[DFT (r2SCAN)] Pr4N2Se3 [C2/c] (remark: 4f moments left out): magnetic moment = 0.00 μB/atom
[DFT (r2SCAN)] CoGaCrO4 [Imma]: volume = 10.3 Å³/atom
[hybrid DFT (HSE06)] KBa4Sb3O [I4/mcm]: calculated band gap = 1.64 eV
[DFT (PBE)] Li5SbTe [P4/mmm]: density = 3.37 g/cm³, energy above competing phases = 26 meV/atom, cohesive energy = 2.67 eV/atom
[r2SCAN+rVV10] MgPdF6 [P-1]: formation energy = -2.34 eV/atom
[r2SCAN+U] CoF4 [I-43m]: formation energy = -1.63 eV/atom
[DFT (r2SCAN)] La2GaGe2 [C2/c]: magnetic moment = 0.11 μB/atom
[HSE06+D3] Cs2S [P63/mmc]: calculated least direct gap = 3.15 eV, density = 3.90 g/cm³, energy above competing phases = 211 meV/atom [observed: Cs2S (Pnma): density = 4.19 g/cm³ (direct density measurement)]